First-principles data

## Ge3Si2 [C2/c], neutral Ge-on-Si antisite (next to 4 Ge), 50-atom cell, Ge-rich
DFT-LDA results
remark: doubtful: it includes the strain energy of another functional's geometry
formation enthalpy: -0.02 eV

## ScZr4Cu [P4/mmm, No. 123], (101) surface plane, film 12.3 angstroms in thickness
HSE06 hybrid DFT results
remark: doubtful: it includes the strain energy of another functional's geometry
surface formation energy: 1.74 J m-2

## NiAg4Al5 [Pm, No. 6], neutral Al vacancy (site 4 of 5), periodic cell with 40 atoms
GGA-PBEsol results
DOS within ~0.4 eV of EF: 0.304 states/eV per atom

## ZrPd2Si2 [I4/mmm, No. 139], neutral Si vacancy, supercell size: 25 atoms, reference: pure elements
GGA-PBEsol results
formation enthalpy: 2.25 eV

## ZrI2, Br substituting for I (site 1 of 2) in a sheet, 1 in 24
HSE06 hybrid DFT results
electron affinity χ: 3.61 eV

## K2LaRuO6 [Fm-3m, No. 225], neutral K vacancy, periodic cell with 30 atoms
r2SCAN meta-GGA results
DOS within ~0.4 eV of EF: 0.449 states/eV per atom

## Y5AsSb4 [I4/mmm], (100) surface, 4.3 Å film
HSE12 results
calculated smallest direct gap: 1.812 eV

## ordered Mg0.5Cd0.5Se0.25Te0.75 [R3m, No. 160], vanadium atom occupying a Cd lattice site (next to 4 Te), 1 of 8 replaced
WC results
net magnetic moment of the simulation cell (spin only): 2.911 μB
highest spin magnetic moment among all atomic sites: 2.877 μB

## Ti2AgCu3 [P3m1, No. 156], Pd atom occupying an Ag lattice site, 1 of 9 replaced
optPBE-vdW results
DOS within ~0.4 eV of EF: 0.767 states/eV per atom

## Bi2OSF2 [Pmc21, No. 26], Sn atom occupying a Bi lattice site (7-fold site), 1 of 8 replaced
DFT-LDA results
net magnetic moment of the simulation cell (spin only): 1 μB
highest spin magnetic moment among all atomic sites: 0.548 μB

## TlSbO4 [Cmmm, No. 65], (010) surface plane, film 10.8 angstroms in thickness
MACE-MPA-0 (machine-learned potential) results
surface formation energy: 0.30 J m-2

## Cs2OsCl6 [Fm-3m, No. 225], (111) surface plane, film 11.7 angstroms in thickness
r2SCAN meta-GGA results
⟨dNN⟩: 2.628 angstrom
distance between the top and bottom atomic planes of the slab: 8.761 angstrom
minimum distance between any two atoms: 2.343 angstrom

## LaYIrGa [Amm2, No. 38]
PET-OMat-S (machine-learned potential) results
enthalpy of formation: -0.69 eV atom⁻¹

## 2H-NbS2 [P63/mmc, No. 194], Ir atom occupying a Nb lattice site, 1 of 8 replaced
HSE06+D3(BJ) results
remark: doubtful: the cells may differ in a second way, such as a distortion that only some of them made, so their differences needn't come from the stated change
DOS within ~0.4 eV of EF: 0.269 states/eV per atom

## NiAu2 [I4/mmm, No. 139]
PBEsol+DMFT results
largest persistent d-electron local moment in the paramagnet: 0.400 μB
highest instantaneous on-site magnetic moment of the d electrons: 1.008 μB

## LaZrPd2Sb2 [P-3m1, No. 164]
HSE12 results
calculated E_gap: 0.00 eV